DFT results

the aqueous cleavage of the Hf-O bond of HfF3-OHf(OH)3 (a cluster model of HfO2) by F⁻, 3 further explicit waters, etchant at 1 mol/L, an alternative to the lowest path found, a path on which the metal first binds the new group by r2SCAN-D4/SMD//B3LYP-D4 (remark: this method missed its lab check; the metal has fewer neighbors than in many solids, so may react far more easily than its film; the metal may hold too few waters; ωB97M-V's barriers on metals are below measured ones; forms with a further bridge, which can be much lower, were left out) => largest free energy barrier at 25 °C measured from the reactants or any preceding minimum 67.5 kJ/mol
aqueous-phase scission of the yttrium–oxygen bond in Y(OH)F(H2O)-OY(OH)2(H2O) (a molecular model for Y2O3) by the HF2⁻ ion, 1 M etchant, 3 more waters treated explicitly, bond from the metal to the incoming group forms first by r2SCAN-D4/SMD//B3LYP-D4 (remark: this method missed its lab check; the metal has fewer neighbors than in many solids, so may react far more easily than its film; the metal may hold too few waters; ωB97M-V's barriers on metals are below measured ones; forms with a further bridge, which can be much lower, were left out) => largest free energy barrier at 25 °C measured from the reactants or any preceding minimum 47.0 kJ/mol, log10 of the pseudo-first-order Eyring rate constant per bond in s⁻¹ at 25 °C and 1 mol/L etchant 4.6
Si-O bond breaking by H2O, with assistance from H3PO4, in the water-solvated SiF3-OSi(OSiH3)3 cluster model of SiO2, with 3 extra explicit water molecules and 1 M etchant, via an associative route other than the lowest route identified by r2SCAN-D4/SMD//B3LYP-D4 (remark: this method missed its lab check; rough, as a constrained structure stands in for a saddle) => largest free energy barrier at 25 °C measured from the reactants or any preceding minimum 43.8 kJ/mol
silicon nitride wet-etch step in which H2O cleaves the Si-N bond of the model cluster Si(NH2)3-NH2 in aqueous solution, 1 further explicit water, in pure water, an alternative to the lowest path found, associative path by LC-ωPBE-D3(BJ)/SMD//B3LYP-D4 (remark: this method missed its lab check; ωB97M-V's Si-N barriers are far below those from measured etch rates) => largest free energy barrier at 25 °C measured from the reactants or any preceding minimum 91.3 kJ/mol
NH3-assisted hydrolysis of the Si–O bond at Si(OH)2-O in ring Si(OH)2O(SiH2O)2, a cluster model of strained SiO2, in aqueous solution, extra explicit waters: 3, etchant: 1 M, mechanism: associative by r2SCAN-D4/SMD//B3LYP-D4 (remark: this method missed its lab check) => largest free energy barrier at 25 °C measured from the reactants or any preceding minimum 41.5 kJ/mol, log10 of the pseudo-first-order Eyring rate constant per bond in s⁻¹ at 25 °C and 1 mol/L etchant 5.5
acidic Y–O hydrolysis (cluster: Y(OH)2(H2O)-OY(OH)2(H2O), model for: Y2O3, etchant: aq. H3O⁺), 3 additional explicit water molecules, 1 M etchant, hydrolysis by ωB97M-V/SMD//B3LYP-D4 (remark: this method missed its lab check; the metal has fewer neighbors than in many solids, so may react far more easily than its film; the metal may hold too few waters; ωB97M-V's barriers on metals are below measured ones; forms with a further bridge, which can be much lower, were left out) => largest free energy barrier at 25 °C measured from the reactants or any preceding minimum 44.3 kJ/mol, log10 of the pseudo-first-order Eyring rate constant per bond in s⁻¹ at 25 °C and 1 mol/L etchant 5.0
the aqueous cleavage of the Si-Si bond of Si(OH)3-Si(OH)3 (a cluster model of silicon) by F⁻, 3 further explicit waters, etchant at 1 mol/L, associative path by ωB97M-V/SMD//B3LYP-D4 (remark: this method missed its lab check) => largest free energy barrier at 25 °C measured from the reactants or any preceding minimum 61.9 kJ/mol, log10 of the pseudo-first-order Eyring rate constant per bond in s⁻¹ at 25 °C and 1 mol/L etchant 1.9, log10 of the dilute-limit bimolecular TST rate constant per bond in M⁻¹ s⁻¹ at 25 °C 1.9
breaking of the Si-C bond by H2O attack on Si(CH3)(OH)2-CH3 (a molecular model of low-k organosilicate) in aqueous media, in pure water, 3 extra waters treated explicitly, direct reaction without adduct formation, not the most favorable pathway found by r2SCAN-D4/SMD//B3LYP-D4 (remark: this method missed its lab check) => largest free energy barrier at 25 °C measured from the reactants or any preceding minimum 199.2 kJ/mol